Computed values

Within r2SCAN, tetragonal Cr1 Mn1 Ta4 in No. 123 is found to have a reflectivity at 450 nm of 59 %, a reflectivity at 550 nm of 58 %, a reflectivity at 633 nm of 58 % and a reflectivity at 650 nm of 58 %. Within r2SCAN, Li2CaNb2O7 in Imm2 is found to have a distance to the convex hull of 39 meV atom⁻¹, an atomisation energy per atom of 6.05 eV per atom and a calculated density of 4.16 g cm⁻³.